Calculated properties

| compound | space group | case | method | remark | result |
|---|---|---|---|---|---|
| the gas-phase dissociative electron attachment e⁻ + RhCp(C2H4) → RhCp⁻ + C2H4 | - | - | CCSD(T)//ωB97X-D3(BJ) | not checked against measurements; some of this molecule's thresholds have a large triples correction | thermodynamic energy threshold E_thr at 0 K 1.25 eV |
| non-crystalline In-Zn oxide of metal composition In:Zn = 5:1 | - | O atom (of a hydroxyl; neighbours Zn at 2.17 Å (which has 5 O), In at 2.19 Å (5 O), In at 2.34 Å (6 O); H at 0.969 Å; 0.97 Å from the defect) at interstitial H (charge +1; as a hydroxyl; nearest metals Zn at 2.5 Å, In at 2.6 Å, In at 2.6 Å, In at 3.0 Å and Zn at 3.2 Å) | r²SCAN with a full core hole | such values missed their lab check; a learned potential made the glass | E_onset(with defect) − E_onset(without defect) for the same atom's O K-edge absorption 1.69 eV; O K-edge XANES centroid shift (same atom, with defect minus without) 0.71 eV |
| complex between the products Al(CH3)(OOH)Cl and CH4 of the gas-phase Al(CH3)2Cl + H2O2 protolysis | - | spin multiplicity 1 | ωB97X-D3(BJ) | - | r_H–C (bond formed during the reaction) 1.10 Å; MBO of the H–C bond that forms in the reaction 0.97 |
| wurtzite AlN | - | Si replacing Al neighboring Sc replacing Al, most favourable atomic arrangement for each defect charge | r2SCAN | not checked against measurements | transition level ε(−/0) measured from the VBM 4.71 eV; pressure dependence of the (0/-1) level above E_V, d(E_T − E_V)/dP 19 meV/GPa; pressure coefficient of E_C − ε(0/-1) 23 meV/GPa |
| NH2 adsorption on clean P4_2/mnm GeO2(110) | - | adsorbed as the whole molecule, 0.93 per square nanometre | RPBE-D3//r²SCAN+rVV10 | not checked against measurements; depends on the slab's thickness | adsorption energy, negative when adsorption is favourable -1.34 eV |
| wurtzite ZnO alloyed with Na and B at 16.7% and 16.7% of the cation sites, respectively | - | zero external stress, random alloy modelled by one Zn32Na8B8O48 SQS | LDA | not checked against measurements | lattice constant a 3.158 Å; c lattice parameter 5.073 Å |
| polar orthorhombic ZrO2 doped with 3.12% Mg (cation-site basis) with both compensating (1.56%) and uncompensated (3.12%) vacancies on the O sites | - | zero external stress, random alloy modelled by one Zr31MgO61 SQS | PBEsol | not checked against measurements | direction-averaged clamped-strain static permittivity 28.1; mean high-frequency relative permittivity 5.89; κ along the long axis a (static, fixed strain) 23.4; ε_b at fixed strain (static) 29.8; polar-axis (c) static dielectric constant, strain-clamped 31.2 |
| low quartz (SiO2) | - | interstitial Na atom neighboring Hf replacing Si, N↑ − N↓ equivalent to 1 μB at q = 0 and 0 μB at q = -1 | HSE06 | one charge is never the lowest (negative U); a lower electronic state was found; such energies were too low in their lab check | vertical defect-to-conduction-band transition energy, initial charge -1 4.97 eV; E_em for hole capture at q = -1 (vertical, if radiative) 2.85 eV |
| hydroxylated rutile SnO2(110), 4.7 OH_t and 4.7 OH_b per nm² | - | O atom (in CHO2; bonded to C; accepting an H bond from O) of the adsorbed product of the step OH* + HCOOH → O2CH* + H2O, areal coverage of 0.78 per square nanometer | r²SCAN ΔSCF on r²SCAN+rVV10 geometries | its lab check passed, but had no case like this; the product may have lower forms | O 1s binding energy (referenced to the vacuum level of the adsorbate-free surface, calibrated to one measured line) 537.30 eV; O 1s binding energy shift relative to the substrate peak 1.30 eV; O 1s BE shift from the substrate line (initial-state part only) -0.12 eV; ΔBE_final(O 1s) vs. substrate peak 1.42 eV |
| NH3 on Se's site in free-standing monolayer 2H-WSe2 | - | - | rev-vdW-DF2 | the same atoms are lower as another defect; such values missed their lab check | transition level ε(0/+) measured from the VBM 0.19 eV; transition level ε(0/+) measured down from the CBM 1.41 eV; (+1/0) charge transition level relative to the vacuum level -5.12 eV; transition level ε(−/0) measured from the VBM 1.66 eV; transition level ε(−/0) measured down from the CBM -0.06 eV; (0/-1) charge transition level relative to the vacuum level -3.65 eV |
| Ti(CH3)Cl* → TiCl* + CH3* on Al-terminated Al3Ti(110) with 5.7 Al(CH3) nm⁻² preadsorbed | - | A = 1.4 nm² | r²SCAN+rVV10//rev-vdW-DF2 | this method puts whole depositions too far uphill; the layer rearranges into a lower form than its reference; the layer has a lower arrangement that the search missed; the search may have missed a lower arrangement of the layer | ΔE of reaction with adsorbates at infinite separation -0.04 eV |
| Rh(MeCp) adsorbed on Rh(211) precovered with 5.6 O per nm² | - | A = 1.07 nm² | rev-vdW-DF2 | this method missed its lab check on clean surfaces; the search may have missed a lower arrangement of the layer | E_form (ref. Rh(s), CH4(g), H2(g)) 4.77 eV |
| monoclinic ZrO2 | P21/c, monoclinic | interstitial C atom, total magnetic moment 0 μB for q = 0 and 1 μB for q = -1, metastable configuration at q = 0 | DD-r²SCAN | one charge is never the lowest (negative U); a lower electronic state was found; such values missed their lab check | energy released on relaxing charge state 0 from the equilibrium geometry of charge state -1 to its own 1.54 eV; Huang–Rhys factor in charge state 0, starting from the geometry of charge state -1 39; ħΩ (charge 0, 0/-1 configuration coordinate) 35 meV; energy released on relaxing charge state -1 from the equilibrium geometry of charge state 0 to its own 1.44 eV; Huang–Rhys factor in charge state -1, starting from the geometry of charge state 0 32; ħΩ (charge -1, 0/-1 configuration coordinate) 40 meV |
| wurtzite ZnO | P63mc, hexagonal | Mg replacing Zn neighboring Li replacing Zn, charge 0, spin 1/2, about Cs symmetry, nucleus: O with 1 Li at 1.88 Å and 3 Zn at 1.94 to 1.95 Å, 3.41 Å from the atom with the most spin, mean of 2 alike | PBEsol on HSE06 geometries | another electronic state than HSE06's | isotropic ¹⁷O HFCC -1.17 MHz; electron–nuclear dipolar coupling constant T for ¹⁷O (A∥ = A_iso + 2T) -3.88 MHz; oxygen-17 quadrupole coupling constant (QCC) 2.95 MHz; atomic spin population (Voronoi partitioning) 0.023 electrons |
| the gas-phase ligand exchange SiH3N(CH3)2 + SiH(CH3)3 → SiH4 + Si(CH3)3(N(CH3)2) | - | - | transition-state theory with Eckart tunneling on PBE0-D3(BJ)//ωB97X-D3(BJ) | not checked against measurements | decadic logarithm of the reaction rate constant in cm³ per molecule per second at 100 °C in the high-pressure limit -31.3; decadic logarithm of the reaction rate constant in cm³ per molecule per second at 200 °C in the high-pressure limit -28.1; decadic logarithm of the reaction rate constant in cm³ per molecule per second at 300 °C in the high-pressure limit -25.9; decadic logarithm of the reaction rate constant in cm³ per molecule per second at 400 °C in the high-pressure limit -24.4 |
| Mg3CdTe4 | P-43m | B on Cd's site, an ordered alloy | r²SCAN+rVV10 | this charge state isn't settled | Q_Bader(B), q = +1 0.16 e; Q_Bader(B), q = -1 -0.40 e |
| bare Ru(0001) | - | C atom (bonded to O and Cr, and to 3 Ru of the surface; one of 3 alike) of intact adsorbed Cr(CO)6, coverage 0.99 per nm² | RPBE ΔSCF on r²SCAN+rVV10 geometries | its lab check passed, but had no case like this; at best metastable, as a reacted form is lower | binding energy of the C 1s photoemission line (zero at the Fermi level, calibrated using one measured line) 285.24 eV |
| adsorbate-free Mo(110) | - | surface Mo atom (bonded to 10 Mo, and to N of the adsorbate; 0.2 Å above the adsorbate-free surface's top heavy atom) beside intact adsorbed Mo(NMe2)4, areal coverage of 0.89 per square nanometer | r²SCAN ΔSCF on r²SCAN+rVV10 geometries | its lab check passed, but had no case like this; partly dissociated, with a bond stretched by over 18% | binding energy of the Mo 3d5/2 photoemission line (zero at the Fermi level, calibrated using one measured line) 227.94 eV; Mo 3d5/2 binding energy shift relative to the substrate peak 0.04 eV; Mo 3d5/2 BE shift from the substrate line (initial-state part only) 0.16 eV; ΔBE_final(Mo 3d5/2) vs. substrate peak -0.12 eV |
| rutile (TiO2) | - | Hg replacing Ti, N↑ − N↓ equivalent to 0 μB at q = +2 and 1 μB at q = +1 | DD-r²SCAN + one-dimensional multiphonon theory with HSE06 coupling | one charge is never the lowest (negative U); depends on the cell's size; other routes probably dominate; such values missed their lab check badly, and real capture can be far faster | electron-capture cross section of the +2 charge state at 300 K, direct multiphonon process 6.6e-20 cm² |
| bare β-Ga2O3(010) | - | reaction Ga* + 3 HCl(g) + 2 NMe3(g) → Ga vacancy holding 3 H + GaCl3(NMe3)2(g) at a top Ga atom (originally bonded to 3 O), 1.37 nm² cell | rev-vdW-DF2//r²SCAN+rVV10 | not checked against measurements; the surface is metastable, as it has a lower form | overall reaction energy, normalized per atom removed -5.88 eV |
| H/Ge(111) | - | reaction Ga(CH3)3(g) + H* → Ga(CH3)2* + CH4(g) (exchange with a surface group; the two bonds swap partners) at a surface Ge atom, surface supercell of 1.25 nm² | transition-state theory on ωB97M-V//r²SCAN+rVV10 | not checked against measurements | log10 of the rate in s⁻¹ per unoccupied site for gas-phase reactant at 1 Torr crossing the barrier at 300 °C -7.9; log10 of the rate in s⁻¹ per unoccupied site for gas-phase reactant at 1 Torr crossing the barrier at 400 °C -6.7; log10 of the rate in s⁻¹ per unoccupied site for gas-phase reactant at 1 Torr crossing the barrier at 500 °C -5.8; log10 of the rate constant in s⁻¹ from the adsorbed state at 300 °C 0.8; log10 of the rate constant in s⁻¹ from the adsorbed state at 400 °C 2.5; log10 of the rate constant in s⁻¹ from the adsorbed state at 500 °C 3.7 |
| aqueous cleavage of the Si-O bond of Si(OSi(OH)3)(OH)2-OSi(OH)3 (a cluster model of SiO2) by water (helped by H3PO4) | - | explicit solvation by 3 further H2O, 1 mol dm⁻³ etchant, by an associative mechanism | r²SCAN-D4/SMD//B3LYP-D4 | this method missed its lab check | ΔG‡ at 25 °C (maximum rise in G from the reactants or any prior minimum) 67.8 kJ/mol; log₁₀(k_TST/s⁻¹) per bond (25 °C, [etchant] = 1 M) 0.9 |
| cubic CdTe | - | interstitial H atom neighboring Cl replacing Te, charge 0, Cs symmetry, local vibrational mode: the 3rd highest of 4, a bend or wag of H across its bonds to Cd and Cd | r2SCAN | - | ω_harm 448 cm⁻¹; harmonic frequency calculated in the 64-atom host supercell with one k-point 441 cm⁻¹; ω_harm (defect H → D) 319 cm⁻¹ |
| the reaction MoN(PF3)* → MoN* + PF3* on Mo/N-terminated β-Mo2N(001) | - | - | r²SCAN+rVV10//rev-vdW-DF2 | this method puts whole depositions too far uphill; a ligand is bound by another atom than usual | ΔE of reaction with adsorbates at infinite separation 0.13 eV |
| amorphous Al2O3 on amorphous SiO2 | - | O atom (bonded to 2 Si at 1.61 to 1.62 Å with an angle of 124°; 5.2 Å from the defect's centre; 2.7 Å into the amorphous SiO2 from the interface) at an O vacancy (charge 0; 0.5 Å into the amorphous Al2O3 from the interface) in a stack | r²SCAN ΔSCF on HSE06 geometries | atoms' shifts narrowly missed their lab check; one small model of the interface | XPS binding-energy shift of O 1s from the same atom's defect-free value -0.05 eV |
| InP (indium phosphide) | F-43m, cubic | Ga substituting for P at the P core of a 30° Shockley partial, Burgers vector 1/6⟨112⟩, line along ⟨110⟩, glide plane (111), core structure: glide set, with its core atoms paired along the line, one defect per 16.7 Å of line | HSE06 on r²SCAN geometries | the same calculation in r2SCAN missed its lab check in Si | binding energy to the dislocation in charge state 0 (positive = attractive) 1.41 eV; binding energy to the dislocation in charge state -1 (positive = attractive) 1.31 eV; binding energy to the dislocation in charge state -2 (positive = attractive) 1.25 eV |
| 6-fold site of α-AlF3(01-12) | - | reaction Al* + 3 F* + 2 HNMe2(g) → Al vacancy + AlF(NMe2)2(g) + 2 HF(g) at a top Al atom (originally bonded to 6 F), cell area 1.92 nm² | rev-vdW-DF2//r²SCAN+rVV10 | r2SCAN+rVV10 missed its lab check on which materials etch | overall reaction energy, normalized per atom removed 6.72 eV |
| H3PO4-induced scission of the Si–O linkage of Si(OH)3-OH in the aqueous phase | - | explicit solvation by 2 further H2O, 1 mol dm⁻³ etchant, by an associative mechanism | B3LYP-D4/C-PCM | this method missed its lab check | Gibbs free energy increase at 25 °C between the two points that define the ωB97M-V barrier 52.8 kJ/mol |
| Al6Re intermetallic | Cmcm, orthorhombic | 0.2 atomic percent excess aluminum | PBEsol + dilute-defect thermodynamics | the same calculation in r2SCAN missed its lab check on diffusion in compounds; a lower path may exist; may depend on the cell's size | Q_eff for a-axis diffusion via divacancies at 300 °C, E_f + E_m 4.59 eV |
| zinc blende Zn0.67Mg0.33O with S on 4.17% of the anion sites | - | stress-free, one quasi-random Zn32Mg16O46S2 cell | r²SCAN+rVV10 | not checked against measurements | E − E_wz 25.2 meV per formula unit |
| silicon adatom on the molybdenum/silicon-terminated (103) face of MoSi2 (C11b) | - | ideal truncation of the bulk crystal | r²SCAN + transition-state theory with r²SCAN vibrations | this method missed its lab check on pure metals' adatoms; may include the magnetism of the slab's underside; this ideal face wouldn't be stable in equilibrium | lg D_defect (D in cm²/s, 300 °C, along [010]) -7.9 |
| cubic diamond (C) | - | interstitial Cu atom, q = -2, 1 unpaired spin | PBEsol (partly with r²SCAN force constants) + T-matrix | not checked against measurements; leaves out scattering by the defect's spin or reorientation; from a small supercell, whose images affect the defect strongly | first (lowest) phonon-scattering resonance frequency, from phase shifts, whether sharp or broad 2.9 THz |